r2SCAN+rVV10 gives a surface Si atom (bonded to 3 Si, and to N of the adsorbate; 0.3 Å below the adsorbate-free surface's top heavy atom; one of 2 alike) beside intact adsorbed SiH2(NEt2)2 on bare (100)-oriented silicon surface with asymmetric dimers in a primitive (2×2) pattern (0.42 nm⁻² coverage) (remark: partly dissociated, with a bond stretched by over 18%; at best metastable, as a reacted form is lower) a d_min(Si–Si) of 2.35 angstrom, a length of the longest silicon–silicon bond of 2.43 angstrom and a distance from surface Si to the bonded N atom of the adsorbate of 1.88 angstrom.